Computed values

r²SCAN ΔSCF on r²SCAN+rVV10 geometries predicts that a surface F atom (bonded to Hf; 0.5 Å below the adsorbate-free surface's top heavy atom) beside intact adsorbed MeSH on fluorinated monoclinic HfO2(-111), with 18.3 F per nm² (coverage 0.76 per nm²) (remark: its lab check passed, but had no case like this; the surface is metastable, as it has a lower form; a bond of the surface opens) has a F 1s BE (vs. E_vac of the adsorbate-free surface, one-point calibration to experiment) of 691.16 eV.
PBEsol ΔSCF on r²SCAN+rVV10 geometries predicts that an F atom (bonded to As of the surface) of reacted XeF2 (split into Xe (with no bond to the surface), F (on Ga) and F (on As)) on bare, unpassivated (110) In0.5Ga0.5As (coverage 0.69 per nm²) (remark: its lab check passed, but had no case like this; the alloy is an ordered stand-in; other products may be lower) has a F 1s BE (vs. E_vac of the adsorbate-free surface, one-point calibration to experiment) of 689.20 eV.
r²SCAN ΔSCF on r²SCAN+rVV10 geometries gives an F atom (bonded to Ge of the surface; F-surface Ge 1.80 Å) of reacted XeF2 (split into Xe (with no bond to the surface) and 2 × F (on Ge)) on (2×1)-reconstructed Ge(100) surface with each dimer atom capped by one H (coverage 0.78 per nm²) (remark: its lab check passed, but had no case like this; other products may be lower) a F 1s BE (vs. E_vac of the adsorbate-free surface, one-point calibration to experiment) of 688.60 eV.
HSE06 ΔSCF on r²SCAN+rVV10 geometries gives an F atom (bonded to Si; 0.1 Å above the adsorbate-free surface's top heavy atom; one of 3 alike) of intact adsorbed SiF4 on Si(100)(2×1) with 0.5 ML NH2 and 0.5 ML H paired on each dimer, with NH2 confined to one side of the row (coverage 0.85 per nm²) (remark: its lab check passed, but had no case like this) a F 1s BE (vs. E_vac of the adsorbate-free surface, one-point calibration to experiment) of 690.69 eV.